Calculated properties

1. amorphous In-Ga oxide (In:Ga = 2:1), O atom (neighbours In at 2.08 Å (which has 4 O), In at 2.23 Å (5 O), In at 2.24 Å (6 O); 3.19 Å from the defect) at interstitial H (charge -1; as H on metal; nearest metals In at 1.8 Å, In at 2.0 Å, In at 2.1 Å, Ga at 3.2 Å and In at 3.5 Å): HSE06 on r²SCAN geometries (remark: such values missed their lab check; a learned potential made the glass; usually not the lowest form at this charge) quadrupole coupling C_Q of ¹⁷O 5.39 MHz, field-gradient asymmetry η 0.34
2. wurtzite CdS (P63mc) with I on 2.78% of the S sites (5.5×10²⁰ cm⁻³), periodic array of neutral dopants, at the undoped r2SCAN+rVV10 lattice, no spin-orbit coupling: LAK on r²SCAN geometries (remark: not checked against measurements) Fermi level above the conduction band edge (undoped host with as many electrons in rigid bands) 0.887 eV, density of states at the Fermi level (undoped host with as many electrons in rigid bands) 1.3e+21 per eV per cm³
3. a parallel bilayer of GaSe-type AlSe on HfSe2 sliding from AbC AbbA to AbC BccB stacking, sites lettered from the bottom, anions in capitals, strained to a common lattice: optB86b-vdW (remark: not checked against measurements; sensitive to the choice of valence shells) interlayer binding energy (in AbC AbbA stacking) 20.85 meV/Å², sliding barrier (out of AbC AbbA stacking) 22.99 meV per unit cell, sliding barrier per area (out of AbC AbbA stacking) 1.898 meV/Å², sliding barrier (out of AbC BccB stacking) 6.75 meV per unit cell, peak interlayer shear stress (out of AbC AbbA stacking) 387 MPa
4. indium zinc oxide (amorphous, 2 In per 1 Zn), O atom (bonded to 4 In at 2.12 to 2.38 Å), melt-quench model no. 4, without defects: r2SCAN meta-GGA (remark: such values missed their lab check; a learned potential made the glass) quadrupole coupling C_Q of ¹⁷O -1.83 MHz, field-gradient asymmetry η 0.88
5. Mo substituting for Al at the Σ9 (221)[1-10] symmetric tilt grain boundary in CsCl-type NiAl, substituting on the most open Al site, one solute atom per 0.74 nm²: r2SCAN meta-GGA (remark: not checked against measurements) segregation energy from a substitutional site in bulk NiAl (negative if bound) -0.45 eV
6. perovskite BaTiO3 with 4 La for Ba and 4 Sc for Ti in 8 formula units, one quasi-random cell, stress-free, space group Cc, pseudocubic axes a ≤ b ≤ c: r²SCAN+rVV10 (remark: not checked against measurements; the cell is polar, so this may be a frozen ferroelectric's response; includes local shifts around the defects) ionic polarization from formal charges 15.1 μC/cm²
7. alpha-cristobalite SiO2 (101) surface carrying 4.9 × 10¹⁴ single silanols/cm², band of the bend of OH bonded to Si (mixed with the Si-O stretch of OH bonded to Si; motion of the slab's own bonds; 3 modes per cell) at the reacting site before the step O-H* + Si(nPr)(OMe)3 → O-Si(nPr)(OMe)2* + MeOH, cell area 1.6 nm²: r²SCAN+rVV10 share of the named motion in the band 60 %
8. periclase (magnesium monoxide), vacancy–Na complex (Vac_Mg–Na_Mg), charge +1, spin 2, about C2v symmetry, nucleus: O with 4 Mg at 2.02 to 2.21 Å and 1 Na at 2.25 Å, with the most spin, mean of 2 alike: HSE06 hybrid DFT isotropic ¹⁷O hyperfine coupling a -10.3 MHz, axial ¹⁷O hyperfine coupling b (A∥ = a + 2b) -29.5 MHz, quadrupole coupling eQVzz/h of ¹⁷O -15.4 MHz, field-gradient asymmetry η 0.07, net spin on the atom (in its Voronoi cell) 0.812 electrons, net s spin on the atom (in its PAW sphere) 0.011 electrons
9. amorphous InGaZnO_x (In/Ga/Zn molar ratio 2/3/1), O atom (bonded to 1 In, 1 Ga and 2 Zn; 2.96 Å from the defect) at an O vacancy holding one H (charge +1; as H on metal; the missing O was bonded to 2 Ga and 1 Zn; nearest metals Ga at 1.7 Å, Ga at 1.7 Å, Zn at 2.6 Å, Ga at 3.5 Å and Zn at 3.5 Å): HSE06 on r²SCAN geometries (remark: such values missed their lab check; a learned potential made the glass; includes a lasting rearrangement of the glass; the sign means little, as η is near 1) quadrupole coupling C_Q of ¹⁷O -3.23 MHz
10. indium gallium oxide (amorphous, 1 In per 2 Ga), O atom (neighbours Ga at 1.87 Å (which has 4 O), In at 2.11 Å (5 O), In at 2.19 Å (6 O); 2.53 Å from the defect) at an O vacancy (charge +2; the missing O was bonded to 3 Ga; nearest metals Ga at 1.9 Å, Ga at 2.2 Å, Ga at 2.6 Å, In at 2.8 Å and Ga at 3.1 Å), 1 eV broadening, energies calibrated against the measured ZnO peak: LAK with a full core hole on r²SCAN geometries (remark: not checked against measurements; a learned potential made the glass; includes a lasting rearrangement of the glass) peak cross-section of the O K-edge absorption (1st of 4 peaks) 0.91 Mb, peak cross-section of the O K-edge absorption (2nd of 4 peaks) 0.85 Mb, peak cross-section of the O K-edge absorption (3rd of 4 peaks) 1.03 Mb, peak cross-section of the O K-edge absorption (4th of 4 peaks) 0.30 Mb
11. indium gallium oxide (amorphous, 1 In per 1 Ga), O atom (bonded to 2 In and 1 Ga; 1.44 Å from the defect) at interstitial H (charge +1; as a hydroxyl; nearest metals Ga at 2.4 Å, Ga at 2.7 Å, In at 2.8 Å, In at 2.8 Å and In at 2.8 Å): HSE06 on r²SCAN geometries (remark: such values missed their lab check; a learned potential made the glass) quadrupole coupling C_Q of ¹⁷O 2.65 MHz
12. aqueous-phase reaction between HF and Ge(GeH3)3(OGeH3) forming GeF(GeH3)3 and GeH3(OH), 1 M undissociated species in pure water, implicit solvent only: LC-ωPBE-D3(BJ)/SMD//B3LYP-D4 (remark: checked against only a few measurements; the continuum hydrates HF too weakly) Gibbs energy of reaction at 25 °C -33.9 kJ/mol
13. amorphous In-Ga-Zn oxide (In:Ga:Zn = 1:4:1), Ga atom (with a share of the trapped electrons; neighbours O at 1.91, 1.93, 1.93 and 2.32 Å; nearest metal Ga at 2.59 Å; 1.78 Å from the defect) at an O vacancy (charge 0; the missing O was bonded to 3 Ga and 1 Zn; nearest metals Ga at 1.4 Å, Ga at 1.8 Å, Ga at 2.4 Å, Zn at 2.5 Å and Ga at 3.7 Å): r2SCAN meta-GGA (remark: not checked against measurements; a learned potential made the glass; with the core hole its sign may differ) initial-state Ga 1s binding-energy shift (relative to its element's mean in the defect-free film) -0.26 eV, initial-state Ga 1s binding-energy shift (relative to the same atom without the defect) 0.15 eV
14. gallium zinc oxide (amorphous, 1 Ga per 5 Zn), Zn atom (bonded to 5 O; to 4 O without the defect; 2.48 Å from the defect) at interstitial H (charge +1; as a hydroxyl; nearest metals Zn at 2.5 Å, Zn at 2.6 Å, Zn at 2.6 Å, Zn at 2.7 Å and Zn at 2.7 Å): r2SCAN meta-GGA (remark: not checked against measurements; a learned potential made the glass; includes a lasting rearrangement of the glass; without the cell's charged background, about 0.2 eV higher per unit of positive charge; with the core hole its sign may differ) initial-state Zn 1s binding-energy shift (relative to its element's mean in the defect-free film) 0.11 eV, initial-state Zn 1s binding-energy shift (relative to the same atom without the defect) 0.19 eV
15. monoclinic gallium sesquioxide, N–Ge complex (N_O–Ge_Ga), lowest-energy structure taken separately for each charge: HSE06 hybrid DFT (remark: the supercell may bias an open shell's anisotropy; not checked against measurements) slope of the formation energy with tensile biaxial strain in the (001) plane (charge +1, Fermi level at the valence band top) -55 meV/%, slope of the formation energy with tensile strain under uniaxial stress along [100] (charge +1, Fermi level at the valence band top) -16 meV/%
16. amorphous In-Ga-Zn oxide (In:Ga:Zn = 2:2:1), O atom (of a hydroxyl; neighbours Ga at 2.08 Å (which has 5 O), In at 2.23 Å (6 O), In at 2.33 Å (5 O); H at 0.973 Å; 0.97 Å from the defect) at interstitial H (charge +1; as a hydroxyl; nearest metals Ga at 2.5 Å, In at 2.7 Å, Ga at 2.8 Å, Zn at 2.8 Å and In at 2.9 Å), 1 eV broadening, energy scale calibrated to ZnO's measured peak: LAK with a full core hole on r²SCAN geometries (remark: such values missed their lab check; a learned potential made the glass) onset of the O K-edge absorption (where the cross-section reaches 0.25 Mb) 533.96 eV, centroid of the O K-edge absorption (over 528 to 548 eV) 539.18 eV, peak energy of the O K-edge absorption (1st of 3 peaks) 536.2 eV, peak energy of the O K-edge absorption (2nd of 3 peaks) 539.0 eV, peak energy of the O K-edge absorption (3rd of 3 peaks) 540.7 eV